Computed values

compound; space group; system; functional; cell volume per atom [Å³/atom]
monoclinic Pt₂P₃N; P2₁, No. 4; -; HSE06; 13.9
MgBeGe2P4; I-4; -1% biaxial strain in the (110) plane; r²SCAN; 19.5